Interstitial Ti at the 90° Shockley partial in Si (Fd-3m) (Burgers vector 1/6⟨112⟩, line along ⟨110⟩, glide plane (111), core structure: glide set, with the double-period reconstruction, one defect per 15.4 Å of line) was studied in dielectric-dependent r²SCAN hybrid on r²SCAN geometries (remark: the same calculation in r2SCAN missed its lab check), where its binding energy to the dislocation (positive if they attract, charge +1) equals 0.42 eV.
Within r2SCAN meta-GGA, O on C's site at the Si core of the 30° Shockley partial in SiC (F-43m) (Burgers vector 1/6⟨112⟩, line along ⟨110⟩, glide plane (111), core structure: glide set, with its core atoms paired along the line, one defect per 12.3 Å of line) (remark: this method missed its lab check in Si) is found to have a binding energy to the dislocation (positive if they attract, charge +2) of 0.44 eV, a binding energy to the dislocation (positive if they attract, charge +1) of 0.67 eV and a binding energy to the dislocation (positive if they attract, charge 0) of 1.11 eV.